When the (110) surface of Ti2RuRh [Fm-3m] (10.8 Å film) is calculated with CHGNet 0.3.0 (machine-learned potential), the surface energy is 0.89 J/m2.